compound & case & theory & remark & result \\
\hline
the gas-phase ligand exchange RuOF4 + AlI3 → RuOF3I + AlFI2 & - & ωB97X-D3(BJ) & - & TS entropy at 298 K and 1 bar relative to separated reactants (singlet pathway, step 2 of 2) -180.3 J/(mol K); ZPE contribution to ΔH‡ referenced to infinitely separated reactants (singlet channel, step 2 of 2) 1.5 kJ/mol \\
gas-phase silylation reaction Ti(N(CH$_{3}$)$_{2}$)4 + SiH$_{2}$Cl$_{2}$ → Ti(N(CH$_{3}$)$_{2}$)3(SiHCl$_{2}$) + HN(CH$_{3}$)$_{2}$ & - & ωB97X-D3(BJ) & - & TS entropy at 298 K and 1 bar relative to separated reactants (singlet pathway, step 1 of 2) -178.7 J/(mol K); ZPE contribution to ΔH‡ referenced to infinitely separated reactants (singlet channel, step 1 of 2) 0.1 kJ/mol \\
gas-phase silylation Rh(EtCp)(cod) + SiH4 → Rh(SiH3)(cod) + EtCpH & EtCpH: 1-ethylcyclopentadiene, cod: 1,5-cyclooctadiene & ωB97X-D3(BJ) & - & TS entropy at 298 K and 1 bar relative to separated reactants (singlet pathway, step 2 of 2) -137.2 J/(mol K); ZPE contribution to ΔH‡ referenced to infinitely separated reactants (singlet channel, step 2 of 2) 0.6 kJ/mol \\
the gas-phase ligand exchange MoO2Cl2 + BBr3 → MoO2BrCl + BBr2Cl & - & ωB97X-D3(BJ) & - & TS entropy at 298 K and 1 bar relative to separated reactants (singlet pathway, step 2 of 2) -173.4 J/(mol K); ZPE contribution to ΔH‡ referenced to infinitely separated reactants (singlet channel, step 2 of 2) 0.9 kJ/mol \\
gas-phase ligand exchange Ni(Me-amd)2 + SiH2Cl2 → Ni(Me-amd)Cl + SiH2ClN(C(CH3)(NCH3))(CH3) & Me-amd: N,N'-dimethylacetamidinate & ωB97X-D3(BJ) & spin-contaminated & entropy of the singlet-path transition state relative to the isolated reactants at 298 K and 1 bar -188.5 J/(mol K); ZPVE correction to ΔH‡ (singlet path, separated-reactant reference) 6.3 kJ/mol \\
gas-phase protolysis Pt(MeCp)(CH3)2Cl + HCl → Pt(MeCp)(CH3)Cl2 + CH4 & - & ωB97X-D3(BJ) & - & TS entropy at 298 K and 1 bar relative to separated reactants (singlet pathway, step 2 of 2) -140.2 J/(mol K); ZPE contribution to ΔH‡ referenced to infinitely separated reactants (singlet channel, step 2 of 2) 8.6 kJ/mol \\
gas-phase silylation Ni(CH2CHCH2)Cp + Si2Cl6 → Ni(SiCl3)Cp + SiCl3CH2CHCH2 & - & ωB97X-D3(BJ) & - & TS entropy at 298 K and 1 bar relative to separated reactants (singlet pathway, step 1 of 2) -206.0 J/(mol K); ZPE contribution to ΔH‡ referenced to infinitely separated reactants (singlet channel, step 1 of 2) 6.4 kJ/mol \\
the gas-phase oxidative addition IrCp + CH4 → IrH(CH3)Cp & - & ωB97X-D3(BJ) & - & triplet-path TS entropy, step 2 of 2, at 298 K and 1 bar with respect to infinitely separated reactants -134.1 J/(mol K); change in zero-point energy from the separated reactants to the transition state of step 2 in the 2-step triplet path -3.4 kJ/mol \\
Pt(CH$_{2}$CHCH$_{2}$)$_{2}$ + GeH$_{4}$ → PtH(CH$_{2}$CHCH$_{2}$) + GeH$_{3}$CH$_{2}$CHCH$_{2}$ (gas-phase ligand exchange) & - & ωB97X-D3(BJ) & - & TS entropy at 298 K and 1 bar relative to separated reactants (singlet pathway, step 1 of 2) -139.8 J/(mol K); ZPE contribution to ΔH‡ referenced to infinitely separated reactants (singlet channel, step 1 of 2) 4.9 kJ/mol \\
MoH(O)$_{2}$Br + AlH$_{3}$ → MoH$_{2}$(O)$_{2}$ + AlH$_{2}$Br (gas-phase ligand exchange) & - & ωB97X-D3(BJ) & - & TS entropy at 298 K and 1 bar relative to separated reactants (singlet pathway, step 2 of 2) -151.4 J/(mol K); ZPE contribution to ΔH‡ referenced to infinitely separated reactants (singlet channel, step 2 of 2) 12.8 kJ/mol \\
gas-phase ligand exchange Ta((CH3)3CN)(N(CH3)2)3 + SiH2I2 → Ta((CH3)3CN)(N(CH3)2)2I + SiH2IN(CH3)2 & - & ωB97X-D3(BJ) & - & TS entropy at 298 K and 1 bar relative to separated reactants (singlet pathway, step 2 of 2) -222.3 J/(mol K); ZPE contribution to ΔH‡ referenced to infinitely separated reactants (singlet channel, step 2 of 2) 11.8 kJ/mol \\
gas-phase ligand exchange Ni(CH2CHCH2)Cp + SiH2I2 → NiCpI + SiH2ICH2CHCH2 & - & ωB97X-D3(BJ) & - & TS entropy at 298 K and 1 bar relative to separated reactants (singlet pathway, step 1 of 2) -184.5 J/(mol K); ZPE contribution to ΔH‡ referenced to infinitely separated reactants (singlet channel, step 1 of 2) 2.2 kJ/mol \\